{"compound": "reaction CH3C(C)C(CH)(CH3)O* + O* → CH3C(C)C(C)(CH3)O* + OH* on the Ru(0001) surface", "method": "harmonic transition-state theory on r²SCAN+rVV10//rev-vdW-DF2", "remark": "the same calculation in rev-vdW-DF2 missed its lab check on barriers", "200 °C forward rate constant per site at unit coverages, log10(k/s⁻¹)": -2.1, "300 °C forward rate constant per site at unit coverages, log10(k/s⁻¹)": 0.7, "400 °C forward rate constant per site at unit coverages, log10(k/s⁻¹)": 2.6, "log10 of the site-normalized backward rate constant in s⁻¹ at unit coverages, 300 °C": 3.2}
{"compound": "WO2(CH3)Cl* dissociation into WO2Cl* and CH3* on W(110)", "method": "harmonic transition-state theory on rev-vdW-DF2", "remark": "this method missed its lab check on barriers; an earlier saddle may be higher; the saddle is mainly another motion than the bond's breaking", "log10 of the rate constant of the forward reaction in s⁻¹ at 200 °C": 7.9, "log10 of the rate constant of the forward reaction in s⁻¹ at 300 °C": 8.6, "log10 of the rate constant of the forward reaction in s⁻¹ at 400 °C": 9.1, "log10 of the site-normalized backward rate constant in s⁻¹ at unit coverages, 300 °C": 4.2}
{"compound": "reaction iPr-dad* → CH3CH(CH3)NCHCNCH(CH3)CH3* + H* on Si-terminated CoSi2(111)", "system": "iPr-dad: 1,4-diisopropyl-1,4-diazabutadiene", "method": "harmonic transition-state theory on r²SCAN+rVV10//rev-vdW-DF2", "remark": "the same calculation in rev-vdW-DF2 missed its lab check on barriers; the barrier may be too low, as DFT didn't follow the whole path", "log10 of the rate constant of the forward reaction in s⁻¹ at 200 °C": 8.8, "log10 of the rate constant of the forward reaction in s⁻¹ at 300 °C": 9.7, "log10 of the rate constant of the forward reaction in s⁻¹ at 400 °C": 10.4, "log10 of the site-normalized backward rate constant in s⁻¹ at unit coverages, 300 °C": 6.1, "log10 of the reactive sticking coefficient at 300 °C": 0.0}
{"compound": "reaction Al(Me-amd)Cl* → Al(Me-amd)* + Cl* on Al-terminated θ-CuAl2(001)", "system": "Me-amd: N,N'-dimethylacetamidinate", "method": "harmonic transition-state theory on r²SCAN+rVV10//rev-vdW-DF2", "remark": "the same calculation in rev-vdW-DF2 missed its lab check on barriers", "log10 of the rate constant of the forward reaction in s⁻¹ at 200 °C": 4.8, "log10 of the rate constant of the forward reaction in s⁻¹ at 300 °C": 6.2, "log10 of the rate constant of the forward reaction in s⁻¹ at 400 °C": 7.2, "log10 of the site-normalized backward rate constant in s⁻¹ at unit coverages, 300 °C": 10.0}
{"compound": "bond scission of adsorbed CH3OH that gives CH2OH* and H* on rhodium (111)", "method": "harmonic transition-state theory on optB88-vdW//rev-vdW-DF2", "remark": "the same calculation in rev-vdW-DF2 missed its lab check on barriers", "log10 of the rate constant of the forward reaction in s⁻¹ at 200 °C": 5.2, "log10 of the rate constant of the forward reaction in s⁻¹ at 300 °C": 6.4, "log10 of the rate constant of the forward reaction in s⁻¹ at 400 °C": 7.3, "log10 of the site-normalized backward rate constant in s⁻¹ at unit coverages, 300 °C": 6.1, "log10 of the reactive sticking coefficient at 300 °C": -3.9}
{"compound": "reaction Al(EtCp)* → Al* + (EtCp)* on Al-terminated RuAl(100)", "method": "harmonic transition-state theory on r²SCAN+rVV10//rev-vdW-DF2", "remark": "the same calculation in rev-vdW-DF2 missed its lab check on barriers; DFT didn't follow the whole path", "log10 of the rate constant of the forward reaction in s⁻¹ at 200 °C": 3.5, "log10 of the rate constant of the forward reaction in s⁻¹ at 300 °C": 4.9, "log10 of the rate constant of the forward reaction in s⁻¹ at 400 °C": 5.9, "log10 of the site-normalized backward rate constant in s⁻¹ at unit coverages, 300 °C": 4.6, "log10 of the reactive sticking coefficient at 300 °C": -2.1}
{"compound": "reaction Ru(tmm)(CO)3* → Ru(CO)3* + tmm* on Ru/Si-terminated CsCl-type RuSi(110)", "system": "tmm: trimethylenemethane", "method": "harmonic transition-state theory on RPBE//rev-vdW-DF2", "remark": "the saddle is mainly another motion than the bond's breaking; the reactant is unbound in this method, so this means little", "log10 of the rate constant of the forward reaction in s⁻¹ at 200 °C": -10.7, "log10 of the rate constant of the forward reaction in s⁻¹ at 300 °C": -6.7, "log10 of the rate constant of the forward reaction in s⁻¹ at 400 °C": -4.0}
{"compound": "the reaction cyclo[CCCHCHCH]* → CHCHCHCC* on Si-terminated PtSi(011) (axes b < a < c)", "method": "harmonic transition-state theory on r²SCAN+rVV10//rev-vdW-DF2", "remark": "the same calculation in rev-vdW-DF2 missed its lab check on barriers", "log10 of the rate constant of the forward reaction in s⁻¹ at 200 °C": -13.8, "log10 of the rate constant of the forward reaction in s⁻¹ at 300 °C": -9.1, "log10 of the rate constant of the forward reaction in s⁻¹ at 400 °C": -5.8}
{"compound": "the reaction Mo(NH)(OH)Cl* → Mo(NH)Cl* + OH* on Mo/N-terminated β-Mo2N(001)", "method": "harmonic transition-state theory on rev-vdW-DF2", "remark": "this method missed its lab check on barriers", "log10 of the rate constant of the forward reaction in s⁻¹ at 200 °C": 6.3, "log10 of the rate constant of the forward reaction in s⁻¹ at 300 °C": 7.5, "log10 of the rate constant of the forward reaction in s⁻¹ at 400 °C": 8.3, "log10 of the site-normalized backward rate constant in s⁻¹ at unit coverages, 300 °C": 9.3}
{"compound": "the reaction Mo(N(CH3)2)4* + O* → Mo(CH3NCH2)(N(CH3)2)3* + OH* on Mo(110)", "method": "harmonic transition-state theory on rev-vdW-DF2", "remark": "this method missed its lab check on barriers", "200 °C forward rate constant per site at unit coverages, log10(k/s⁻¹)": 1.9, "300 °C forward rate constant per site at unit coverages, log10(k/s⁻¹)": 3.9, "400 °C forward rate constant per site at unit coverages, log10(k/s⁻¹)": 5.4, "log10 of the site-normalized backward rate constant in s⁻¹ at unit coverages, 300 °C": 2.5}
{"compound": "surface reaction SiH3OC(CH3)(CHC(CH3)(O))_ads → acac_ads + SiH3_ads on Ni(111)", "system": "acac: acetylacetonate", "method": "harmonic transition-state theory on r²SCAN+rVV10//rev-vdW-DF2", "remark": "the same calculation in rev-vdW-DF2 missed its lab check on barriers; a lower, chelated state may have been missed; the path may rise further; it probably has a faster way to split; only an estimate, as no saddle converged", "log10 of the rate constant of the forward reaction in s⁻¹ at 200 °C": 11.0, "log10 of the rate constant of the forward reaction in s⁻¹ at 300 °C": 11.1, "log10 of the rate constant of the forward reaction in s⁻¹ at 400 °C": 11.2}
{"compound": "surface step Ta(CH3)3Cl2* + H* ⟶ Ta(CH3)3Cl* + HCl* on TaSi2(10-12) terminated by Si", "method": "harmonic transition-state theory on r²SCAN+rVV10//rev-vdW-DF2", "remark": "the same calculation in rev-vdW-DF2 missed its lab check on barriers", "200 °C forward rate constant per site at unit coverages, log10(k/s⁻¹)": -1.8, "300 °C forward rate constant per site at unit coverages, log10(k/s⁻¹)": 0.9, "400 °C forward rate constant per site at unit coverages, log10(k/s⁻¹)": 2.8, "log10 of the site-normalized backward rate constant in s⁻¹ at unit coverages, 300 °C": 9.4}